{"compound": "InGaS2", "space_group": "P-1", "method": "r²SCAN+rVV10", "electron effective mass for density of states calculations [m0]": 0.35, "electron effective mass in the lightest direction [m0]": 0.22, "effective electron mass m_n* in the direction of largest mass [m0]": 0.58, "energy separation to the next conduction band at the CBM [eV]": 0.30, "valence-band DOS effective mass [m0]": 1.08, "lowest hole effective mass in any crystal direction [m0]": 0.22}
{"compound": "ScHfZr2", "space_group": "P-6m2", "method": "r2SCAN meta-GGA", "volume per atom [Å3/atom]": 23.5}
{"compound": "CsTh2S3", "space_group": "P-3m1", "method": "r2SCAN meta-GGA", "theoretical density [g/cc]": 6.83, "formation energy with respect to competing phases [meV per atom]": -16, "atomisation energy per atom [eV/atom]": 5.58, "electronic density of states at the Fermi level N(E_F) [per eV per atom]": 0.37}
{"compound": "Rb2NaScI6", "space_group": "Fm-3m", "method": "r²SCAN+rVV10", "heavier-carrier mean m* [m0]": 2.41, "average effective mass m* of the heavier charge carrier relative to that of the lighter one": 2.02}